First-principles data

1. Sr2RhFeSn2 [P-4m2]: SevenNet-0 (machine-learned potential) (remark: not the ground state) lowest optical phonon frequency at Γ (imaginary shown as negative) -42.44 1/cm
2. In4Ga2P5As [P3m1], +4.5% uniaxial strain along [1-100], other dimensions held: hybrid DFT (HSE06) average nearest-neighbor distance 2.504 Å, shortest Ga–neighbor distance in the first coordination shell 2.379 Å, longest Ga–neighbour distance in the first coordination sphere 2.569 Å
3. AlGaIn₄N₆ [P3]: AM05 computed direct gap Eg,dir 0.478 eV
4. AlMg₄Pt₃ [P4/mmm], on the lattice of Mg4Pt3In: DFT (r2SCAN) computed energy band gap 0.0 eV
5. S₈Sn₂WZr [C2/m]: DFT (LDA) D(E) averaged from about 0.4 eV below to about 0.4 eV above EF 0.391 states/eV per atom
6. Fe₂Hf₃Se₄Ti₃Zr₆ [P31m], at 3 GPa: HSE12+SOC computed energy band gap 0.0 eV
7. Au₃Co₂Cu₅Fe₂ [Cm]: HSE12s D(E) averaged from about 0.4 eV below to about 0.4 eV above EF 0.234 states/eV per atom, spin polarization near EF -7.77 %, maximum local spin moment 3.521 μ_B
8. C4H16Cl6N2Pt [Immm], -1.6% uniaxial strain along [100]: B3LYP computed direct gap Eg,dir 3.910 eV
9. Al₅Co₆Ga [Cmmm]: DFT (PBEsol) D(E) averaged from about 0.4 eV below to about 0.4 eV above EF 0.518 states/eV per atom
10. carbon dioxide-I, at 1 GPa: HSE06+D3 (remark: doubtful) directionally averaged hole effective mass (harmonic mean) 4.285 m_0
11. FePt4PdAs [P4/mmm], on the lattice of FePt4PdP: DFT (PBEsol) D(E) averaged from about 0.4 eV below to about 0.4 eV above EF 0.526 states/eV per atom, maximum local spin moment 3.328 μ_B, magnetocrystalline anisotropy energy density (positive for an easy axis) -4.581 MJ/m³, orbital magnetic moment of the most magnetic element 0.026 μ_B
12. Ba₃SSe₂ [Immm]: hybrid DFT (HSE06) (remark: doubtful) average electron effective mass 0.42 m_0